At the r2SCAN+rVV10 level, UIClF (#160) shows a volume per atom of 26.9 A^3/atom.
At the r2SCAN+rVV10 level, TlNpH$_{2}$Cl$_{8}$ (#2) shows a calculated bandgap energy of 1.12 eV.